First-principles data

crystal; case; theory; remark; mean cation–anion bond length in cation layer 7 (numbered from the higher-vacuum-level side) [angstrom]; mean cation–anion bond length in cation layer 8 (numbered from the higher-vacuum-level side) [angstrom]
a free-standing (110) film of 8 cation layers cut from monoclinic (P21/c) Hf0.5Zr0.5O2; Hf and Zr in alternate planes, with 1 HCl taken up on each face per 38 Å² cell; r2SCAN+rVV10; "not checked against measurements; sensitive to the arrangement of H"; 2.139; 2.131